Computed values

compound; system; method; remark; result
F/Si(100)-(2×1) (1 ML, one F per dimer atom); C atom (bonded to H, 2 C and O) of intact adsorbed AlMe2(OiPr), at a coverage of 0.85/nm²; PBEsol ΔSCF on r2SCAN+rVV10 geometries; "its lab check passed, but had no case like this; at best metastable, as a reacted form is lower; less sure, as electrons probably drifted into a level that the hole pulls down"; C 1s BE (vs. E_vac of the adsorbate-free surface, one-point calibration to experiment) 292.77 eV
bare Si0.5Ge0.5(100) slab with surface dimers buckled in a p(2 × 2) pattern; C atom (bonded to 2 C and N) of intact adsorbed aniline, at a coverage of 0.82/nm²; PBEsol ΔSCF on r2SCAN+rVV10 geometries; "one random arrangement of the alloy; less sure, as electrons probably drifted into a level that the hole pulls down"; C 1s BE (vs. E_vac of the adsorbate-free surface, one-point calibration to experiment) 291.31 eV
Ru(0001), with a quarter layer of O in hcp hollows (2×2); "C atom (bonded to 2 H, N and C; C-N 1.40 Å, C-C 1.52 Å; one of 3 alike) of intact adsorbed Hf(NEt2)4, coverage 0.57 per nm²"; RPBE ΔSCF on r2SCAN+rVV10 geometries; its lab check passed, but had no case like this; BE(C 1s) relative to the Fermi edge with single-line experimental calibration 285.12 eV
bare monoclinic HfO2(001); "C atom (bonded to 3 H and N; C-N 1.50 Å; one of 2 alike) of intact adsorbed SiMe2(NMe2)2, coverage 0.95 per nm²"; r2SCAN ΔSCF on r2SCAN+rVV10 geometries; "its lab check passed, but had no case like this; the surface is metastable, as it has a lower form; a bond of the surface opens"; C 1s BE (vs. E_vac of the adsorbate-free surface, one-point calibration to experiment) 291.26 eV
α-cristobalite SiO2(101) with 4.9 Q³ silanols/nm²; "C atom (in C6H18MoN3; bonded to 3 H and N; one of 6 alike) of the adsorbed product of the step O-H* + Mo(NMe2)4 → O-Mo(NMe2)3* + HNMe2, at a coverage of 0.61/nm²"; PBEsol ΔSCF on r2SCAN+rVV10 geometries; "its lab check passed, but had no case like this; the product may have lower forms"; C 1s BE (vs. E_vac of the adsorbate-free surface, one-point calibration to experiment) 290.90 eV
clean Ir(111); "C atom (in CH3; bonded to 3 H, and to Ir of the surface) of the adsorbed product of the step OMe* → O* + CH3* (earlier: OMe is adsorbed alone), at a coverage of 0.98/nm²"; r2SCAN ΔSCF on r2SCAN+rVV10 geometries; the product may have lower forms; BE(C 1s) relative to the Fermi edge with single-line experimental calibration 282.47 eV
bare W(110); "C atom (in C3NiO3; bonded to O and Ni) of the adsorbed product of the step Ni(CO)4 → Ni(CO)3* + CO*, coverage 0.88 per nm²"; PBEsol ΔSCF on r2SCAN+rVV10 geometries; "its lab check passed, but had no case like this; the product may have lower forms"; BE(C 1s) relative to the Fermi edge with single-line experimental calibration 286.01 eV
bare GaAs(110); "C atom (bonded to 3 H and Si; one of 2 alike) of intact adsorbed SiMe2(NMe2)2, coverage 0.74 per nm²"; r2SCAN ΔSCF on r2SCAN+rVV10 geometries; its lab check passed, but had no case like this; C 1s BE (vs. E_vac of the adsorbate-free surface, one-point calibration to experiment) 289.58 eV
clean cubic TaN(100) in a distorted geometry; "C atom (bonded to H, 2 C and Mg; one of 4 alike) of intact adsorbed MgCp2, at a coverage of 0.65/nm²"; RPBE ΔSCF on r2SCAN+rVV10 geometries; "its lab check passed, but had no case like this; the thin slab distorts; the surface is metastable, as it has a lower form; partly dissociated, with a bond stretched by over 18%; the slab is probably too thin, so it may be 0.4 eV off"; BE(C 1s) relative to the Fermi edge with single-line experimental calibration 285.13 eV
bare amorphous InGaZnO4; "C atom (in C2H6N; bonded to 3 H and N; C-N 1.48 Å; one of 2 alike) of the adsorbed product of the step Hf(NMe2)3* → Hf(NMe2)2* + NMe2* (earlier: Hf(NMe2)4 dissociates at its bond to NMe2), coverage 0.86 per nm²"; PBEsol ΔSCF on r2SCAN+rVV10 geometries; "its lab check passed, but had no case like this; one small patch, and a learned potential made the glass; the product may have lower forms"; C 1s BE (vs. E_vac of the adsorbate-free surface, one-point calibration to experiment) 291.44 eV
bare anatase TiO2(101); C atom (bonded to 3 H and S) of intact adsorbed MeSH, coverage 0.86 per nm²; HSE06 ΔSCF on r2SCAN+rVV10 geometries; its lab check passed, but had no case like this; C 1s BE (vs. E_vac of the adsorbate-free surface, one-point calibration to experiment) 291.15 eV
clean diamond(100) in the symmetric-dimer (2×1) structure; "surface C atom (bonded to 3 C, and to O of the adsorbate; 0.1 Å above the adsorbate-free surface's top heavy atom) beside reacted EtOH (split into C2H5O (on C) and H (on C)), at a coverage of 0.99/nm²"; HSE06 ΔSCF on r2SCAN+rVV10 geometries; other products may be lower; "C 1s BE (vs. E_vac of the adsorbate-free surface, one-point calibration to experiment) 292.04 eV; C 1s relative binding energy (substrate line set to zero) 1.04 eV"
clean Pt(111); "C atom (in CH3; bonded to 3 H, and to Pt of the surface; one of 2 alike) of reacted AlMe3 (split into CH3Al (on Pt) and 2 × CH3 (on Pt)), at a coverage of 0.94/nm²"; PBEsol ΔSCF on r2SCAN+rVV10 geometries; "its lab check passed, but had no case like this; other products may be lower"; BE(C 1s) relative to the Fermi edge with single-line experimental calibration 283.01 eV